Simulation summary

Q: What does EAM (force field) give for the Pt-Pd compound Pt$_3$Pd$_7$ (Amm2)?
A: The lowest optical phonon at the zone centre (negative if imaginary) is 73.32 cm⁻¹.

Experiment gives unstrained CsH (Fm-3m) a refractive index of 1.28 (at 589 nm).
Task: estimate the PBEsol result for cesium hydride (CsH) (Pm$\bar{3}$m) (+1% biaxial strain parallel to (111)).
Answer: lowest optical phonon at the zone centre (negative if imaginary) 335.5 cm⁻¹, mean electronic relative permittivity 3.911, long-wavelength refractive index (mean over directions) 1.978 and birefringence (extraordinary less ordinary index) -0.002

Task: estimate the r2SCAN result for barium zirconium nitride (BaZrN$_2$) (R$\bar{3}$m).
Answer: lowest optical phonon at the zone centre (negative if imaginary) -97.62 cm⁻¹

Task: estimate the LDA result for Ti$_2$CrIr$_2$NiIn$_2$ (P$\bar{4}$m2).
Answer: lowest optical phonon at the zone centre (negative if imaginary) 58.63 cm⁻¹